Simulation summary

Formula & Symmetry & Case & Method & Calculated smallest direct gap [eV] \\
\hline
GaHI & Immm, no. 71 & - & HSE06 & 2.612 \\
ordered Cd$_{0.5}$Mg$_{0.5}$S$_{0.5}$Se$_{0.5}$ & P3m1, no. 156 & - & mTASK & 3.100 \\
ordered Cd$_{0.5}$Hg$_{0.5}$Se$_{0.5}$Te$_{0.5}$ & Pm, no. 6 & +1.6% uniaxial strain along [001], other dimensions held & sX-LDA & 0.263 \\
RbCsMgBrCl3 & I4mm & +3% biaxial strain in the (001) plane, other dimensions held & r²SCAN & 5.194 \\
SrCaSb2O4Cl2 & Amm2 & - & evGW0@r²SCAN & 5.245 \\
Sc2InAlN4 & R-3m & - & HSE03 & 3.177 \\
ordered TlCd$_{0.5}$Zn$_{0.5}$F$_{3}$ & Fm$\bar{3}$m, no. 225 & on the lattice of Cs2CdZnF6 & GGA-PBEsol & 3.936 \\
CN & Pnnm, no. 58 & -0.5% biaxial strain in the (010) plane & r²SCAN & 5.027 \\